DFT results

According to WC, fergusonite YNbO4 (C2/c) (remark: doubtful: it includes the strain energy of another functional's geometry) has a formation energy of -3.26 eV per atom. According to PET-MAD-S 1.6 (machine-learned potential), SnSi3C2Ge2 (P3m1) (+2% biaxial strain in the (0001) plane, other dimensions held) has an energy relative to the unstrained cell of 9.978 meV/atom and a mean in-plane stress, positive in tension of 4.538 GPa. At the SevenNet-0 (machine-learned potential) level, ordered Cu2Ge0.5Si0.5O4 (I-4, no. 82) (remark: doubtful: it relaxed to a cell whose proportions differ from the given one's by over 8%) shows an elastic constant C44 of 27.69 GPa. At the PBEsol level, rock-salt TaC (Fm-3m) (at 3 GPa) shows a bulk modulus of 359 GPa. Experiment gives TaC (Fm-3m) at ambient pressure a bulk modulus of 330 GPa. At the PBE+D3(BJ) level, ordered GaTe0.5Se0.5 (P-6m2, no. 187) (at 3 GPa) shows a lattice constant a of 3.866 Å, a lattice constant c of 15.51 Å, a density of 5.723 g/cm³, a mean distance to the nearest neighbour of 2.478 Å, a shortest distance from Se to its first shell of neighbours of 2.494 Å and a longest distance from Se to its first shell of neighbours of 2.494 Å. At the SCAN level, CaLa2HfZn4 (R-3m) (+2% uniaxial strain along [0001], other dimensions held) shows a density of states within about 0.2 eV of the Fermi level of 0.936 states/eV per atom. At the MACE-MPA-0+D3(BJ) (machine-learned potential) level, ordered Sn0.5Si0.5O2 (I41md, no. 109) shows a volume of 10.1 Å³ per atom. At the rSCAN level, Sr2ZrRuO6 (P4/mmm, no. 123) (remark: not the ground state) shows a magnetic moment of 0.20 μB per atom. At the PET-MAD-S 1.6 (machine-learned potential) level, tetragonal caesium lead iodide shows an energy relative to the Pm-3m structure of -22.50 meV/atom. At the PET-MAD-S 1.6 (machine-learned potential) level, Ta3V7C6 (P-62m, no. 189) shows a lowest optical phonon at the zone centre (negative if imaginary) of 95.97 cm⁻¹. According to vdW-DF, NbWMo2S8 (Imm2, no. 44) has a formation energy of -1.07 eV per atom. According to PBE, HfSnS4 (R-3m, no. 166) has a formation energy of -0.63 eV per atom.